tantalum monocarbide (No. 194), Zr_Ta defect, 1 out of 18; PBEsol; ΔE_sub: -0.07 eV
Mg7Sc7P2Se12 (No. 146), small pair separation; PBEsol (remark: doubtful: the reference from which the result counts may be unsound); pair interaction energy (negative = attractive): -0.007 eV